First-principles data

compound & symmetry & system & method & remark & result & measured \\
\hline
(110)-oriented Cs$_{2}$F$_{6}$InSc surface & Fm$\bar{3}$m & thickness t = 10.0 Å & GGA-PBE & - & mean distance to the nearest neighbour 2.287 Å; distance between the film's outermost nuclei 9.094 Å; shortest distance between two atoms 1.979 Å & - \\
TiSn2S6 & C2/m & sheet, 2 layers & LDA & - & electron affinity 6.11 eV & - \\
C49 TiSi2 & Cmcm & (100) surface, 3.5 Å film & GGA-PBEsol & - & work function 4.43 eV & TiSi2 (Fddd): work function = 4 eV (approximate mid-value of reported values) \\
Ca$_{3}$CdCl$_{12}$Rb$_{4}$ & Im$\bar{3}$m & - & LDA & doubtful: the cell and its end members may not have kept one structure & energy of mixing from RbCaCl3 and RbCdCl3 in the Pm-3m structure 1.133 meV/atom & - \\
cuprite-type Ag$_{2}$O & - & - & LDA & - & formation energy -0.13 eV per atom & formation enthalpy = -31.05 kJ/mol (298.15 K) \\
ordered Cs$_{0.25}$K$_{0.25}$Rb$_{0.5}$I$_{0.5}$Br$_{0.5}$ & I$\bar{4}$m2 & - & PET-OMat-S+D3(BJ) (machine-learned potential) & - & shear modulus (Hill average) 5.51 GPa; Young's modulus (Hill average) 14.35 GPa; highest zone-centre vibration of the computed cell 124.3 cm⁻¹; energy of mixing from CsRb3I2Br2 and CsK3I2Br2 in the I4/mmm structure 3.258 meV/atom; Poisson's ratio (Hill average) 0.304; longitudinal speed of sound in a polycrystal 2.405 km/s & - \\
TaNbAl6 & C2/m & (010) surface, 7.7 Å film & r²SCAN & - & density of states within about 0.2 eV of the Fermi level 0.518 states/eV per atom & - \\
monoclinic HfO$_{2}$ & P2$_{1}$/c & - & GGA-PBEsol & - & mean distance from Hf to its 7 nearest neighbours 2.131 Å & - \\
(001)-oriented KNa$_{2}$S$_{4}$Sb surface & I$\bar{4}$2m & thickness t = 3.9 Å & HSE06@PBE & - & electron affinity 3.46 eV & - \\
(11$\bar{2}$0)-oriented ordered Mg$_{0.5}$Hg$_{0.5}$Te surface & R3m & thickness t = 9.2 Å & revTPSS & doubtful: it includes the strain energy of another functional's geometry & surface energy 0.21 J/m² & - \\
CsRbTiF6 & P3m1 & - & GGA-PBEsol & - & lowest optical phonon at the zone centre (negative if imaginary) 45.47 cm⁻¹ & - \\
(100)-oriented Hg$_{2}$MgSTe$_{2}$ surface & Imm2 & thickness t = 4.5 Å & HSE & - & calculated smallest direct gap 1.842 eV & - \\